{"formula": "Zn4ZrCa3", "sg": "P4/mmm", "xc": "r2SCAN", "unscreened plasma energy of free electrons [eV]": 4.10, "least unscreened plasma energy over polarisations [eV]": 2.31, "lowest plasmon [eV]": 12.43, "plasmonic quality −ε1/ε2 at 633 nm": 0.45, "sunlight absorbed by an opaque piece [%]": 39, "daylight through a 10 nm film [%]": 38}
{"formula": "Zn5Cu3Y2", "sg": "P-4m2", "xc": "r2SCAN", "unscreened plasma energy of free electrons [eV]": 5.86, "least unscreened plasma energy over polarisations [eV]": 3.97, "lowest plasmon [eV]": 12.88, "plasmonic quality −ε1/ε2 at 633 nm": 1.7, "sunlight absorbed by an opaque piece [%]": 25, "daylight through a 10 nm film [%]": 45}
{"formula": "AlZn3Ag3", "sg": "P63/m", "xc": "r2SCAN", "unscreened plasma energy of free electrons [eV]": 7.77, "least unscreened plasma energy over polarisations [eV]": 7.51, "lowest plasmon [eV]": 11.71, "plasmonic quality −ε1/ε2 at 633 nm": 0.06, "sunlight absorbed by an opaque piece [%]": 25, "daylight through a 10 nm film [%]": 21}
{"formula": "SnPdHf", "sg": "P63mc", "xc": "r2SCAN", "unscreened plasma energy of free electrons [eV]": 2.00, "least unscreened plasma energy over polarisations [eV]": 1.50, "lowest plasmon [eV]": 13.56, "sunlight absorbed by an opaque piece [%]": 51, "daylight through a 10 nm film [%]": 21, "width of hyperbolic range [eV]": 0.00}
{"formula": "Ga5Cu3Ca2", "sg": "P-4m2", "xc": "r2SCAN", "unscreened plasma energy of free electrons [eV]": 5.34, "least unscreened plasma energy over polarisations [eV]": 2.68, "lowest plasmon [eV]": 12.99, "plasmonic quality −ε1/ε2 at 633 nm": 0.34, "sunlight absorbed by an opaque piece [%]": 34, "daylight through a 10 nm film [%]": 19}
{"formula": "Rh5MgSc4", "sg": "P4/mmm", "xc": "r2SCAN", "unscreened plasma energy of free electrons [eV]": 4.43, "least unscreened plasma energy over polarisations [eV]": 4.29, "lowest plasmon [eV]": 10.81, "plasmonic quality −ε1/ε2 at 633 nm": 0.59, "sunlight absorbed by an opaque piece [%]": 40, "daylight through a 10 nm film [%]": 41}
{"formula": "Zn5Au4Mg", "sg": "C2/m", "xc": "r2SCAN", "unscreened plasma energy of free electrons [eV]": 7.61, "least unscreened plasma energy over polarisations [eV]": 7.20, "lowest plasmon [eV]": 11.71, "plasmonic quality −ε1/ε2 at 633 nm": 1.1, "sunlight absorbed by an opaque piece [%]": 19, "daylight through a 10 nm film [%]": 19}
{"formula": "PdRu4Ti5", "sg": "P4/mmm", "xc": "r2SCAN", "unscreened plasma energy of free electrons [eV]": 3.66, "least unscreened plasma energy over polarisations [eV]": 3.30, "lowest plasmon [eV]": 10.95, "sunlight absorbed by an opaque piece [%]": 44, "daylight through a 10 nm film [%]": 14, "width of hyperbolic range [eV]": 0.00}
{"formula": "Zr2O", "sg": "P42/mnm", "xc": "r2SCAN", "unscreened plasma energy of free electrons [eV]": 3.96, "lowest plasmon [eV]": 8.19, "sunlight absorbed by an opaque piece [%]": 50, "daylight through a 10 nm film [%]": 25, "width of hyperbolic range [eV]": 0.00, "mean interband ε2 from 800 to 2500 nm": 19}
{"formula": "Co5TiSc4", "sg": "P4/mmm", "xc": "r2SCAN", "unscreened plasma energy of free electrons [eV]": 4.12, "least unscreened plasma energy over polarisations [eV]": 3.72, "lowest plasmon [eV]": 14.05, "sunlight absorbed by an opaque piece [%]": 49, "daylight through a 10 nm film [%]": 22, "width of hyperbolic range [eV]": 0.00}
{"formula": "SnAgRh2", "sg": "Fm-3m", "xc": "r2SCAN", "unscreened plasma energy of free electrons [eV]": 5.07, "lowest plasmon [eV]": 15.91, "plasmonic quality −ε1/ε2 at 633 nm": 0.30, "sunlight absorbed by an opaque piece [%]": 43, "daylight through a 10 nm film [%]": 30, "mean interband ε2 from 800 to 2500 nm": 25}
{"formula": "Ga3Pd4Mg", "sg": "R-3m", "xc": "r2SCAN", "unscreened plasma energy of free electrons [eV]": 6.52, "least unscreened plasma energy over polarisations [eV]": 4.86, "lowest plasmon [eV]": 12.88, "plasmonic quality −ε1/ε2 at 633 nm": 1.8, "sunlight absorbed by an opaque piece [%]": 28, "daylight through a 10 nm film [%]": 57}
{"formula": "Ag2PtBa", "sg": "R3m", "xc": "r2SCAN", "unscreened plasma energy of free electrons [eV]": 4.53, "least unscreened plasma energy over polarisations [eV]": 2.83, "lowest plasmon [eV]": 19.99, "sunlight absorbed by an opaque piece [%]": 47, "daylight through a 10 nm film [%]": 44, "width of hyperbolic range [eV]": 0.05}
{"formula": "RuY5", "sg": "P4/mmm", "xc": "r2SCAN", "unscreened plasma energy of free electrons [eV]": 1.71, "least unscreened plasma energy over polarisations [eV]": 1.32, "lowest plasmon [eV]": 11.83, "plasmonic quality −ε1/ε2 at 633 nm": 0.05, "sunlight absorbed by an opaque piece [%]": 44, "daylight through a 10 nm film [%]": 30}
{"formula": "AuCu6Ge", "sg": "P-6m2", "xc": "r2SCAN", "unscreened plasma energy of free electrons [eV]": 5.98, "least unscreened plasma energy over polarisations [eV]": 5.46, "lowest plasmon [eV]": 12.64, "plasmonic quality −ε1/ε2 at 633 nm": 1.2, "sunlight absorbed by an opaque piece [%]": 24, "daylight through a 10 nm film [%]": 29}
{"formula": "SnNiHf10Sb4", "sg": "I422", "xc": "r2SCAN", "unscreened plasma energy of free electrons [eV]": 2.27, "least unscreened plasma energy over polarisations [eV]": 1.70, "lowest plasmon [eV]": 18.02, "plasmonic quality −ε1/ε2 at 633 nm": 0.12, "sunlight absorbed by an opaque piece [%]": 45, "daylight through a 10 nm film [%]": 32}
{"formula": "Al2MnHf", "sg": "P4/mmm", "xc": "r2SCAN", "unscreened plasma energy of free electrons [eV]": 3.43, "lowest plasmon [eV]": 16.67, "plasmonic quality −ε1/ε2 at 633 nm": 0.07, "sunlight absorbed by an opaque piece [%]": 42, "daylight through a 10 nm film [%]": 26, "mean interband ε2 from 800 to 2500 nm": 43}
{"formula": "GaAu3Ag12", "sg": "P4/mmm", "xc": "r2SCAN", "unscreened plasma energy of free electrons [eV]": 7.27, "plasmonic quality −ε1/ε2 at 633 nm": 3.6, "sunlight absorbed by an opaque piece [%]": 13, "daylight through a 10 nm film [%]": 47, "width of hyperbolic range [eV]": 0.00, "mean interband ε2 from 800 to 2500 nm": 27}
{"formula": "Zn4Au4Mg5", "sg": "I4/m", "xc": "r2SCAN", "unscreened plasma energy of free electrons [eV]": 5.71, "least unscreened plasma energy over polarisations [eV]": 5.16, "lowest plasmon [eV]": 9.14, "plasmonic quality −ε1/ε2 at 633 nm": 1.2, "sunlight absorbed by an opaque piece [%]": 19, "daylight through a 10 nm film [%]": 20}
{"formula": "Au3AgSc4", "sg": "R-3m", "xc": "r2SCAN", "unscreened plasma energy of free electrons [eV]": 4.71, "least unscreened plasma energy over polarisations [eV]": 4.48, "lowest plasmon [eV]": 11.72, "plasmonic quality −ε1/ε2 at 633 nm": 0.48, "sunlight absorbed by an opaque piece [%]": 42, "daylight through a 10 nm film [%]": 57}
{"formula": "PtRhSb2", "sg": "P-3m1", "xc": "r2SCAN", "unscreened plasma energy of free electrons [eV]": 6.29, "least unscreened plasma energy over polarisations [eV]": 5.89, "lowest plasmon [eV]": 17.63, "plasmonic quality −ε1/ε2 at 633 nm": 0.56, "sunlight absorbed by an opaque piece [%]": 35, "daylight through a 10 nm film [%]": 31}
{"formula": "Y4BCl5", "sg": "C2/m", "xc": "r2SCAN+rVV10", "unscreened plasma energy of free electrons [eV]": 2.33, "least unscreened plasma energy over polarisations [eV]": 0.97, "lowest plasmon [eV]": 1.49, "interband onset [eV]": 0.32, "width of clear window above plasmon [eV]": 0.00, "sunlight absorbed by an opaque piece [%]": 71}
{"formula": "CuRhLaSi2", "sg": "I-4m2", "xc": "r2SCAN", "unscreened plasma energy of free electrons [eV]": 4.60, "least unscreened plasma energy over polarisations [eV]": 4.02, "lowest plasmon [eV]": 15.20, "sunlight absorbed by an opaque piece [%]": 44, "daylight through a 10 nm film [%]": 39, "width of hyperbolic range [eV]": 0.00}
{"formula": "Ni2Y3Si2", "sg": "Immm", "xc": "r2SCAN", "unscreened plasma energy of free electrons [eV]": 2.88, "least unscreened plasma energy over polarisations [eV]": 2.18, "lowest plasmon [eV]": 14.73, "plasmonic quality −ε1/ε2 at 633 nm": 0.28, "sunlight absorbed by an opaque piece [%]": 44, "daylight through a 10 nm film [%]": 37}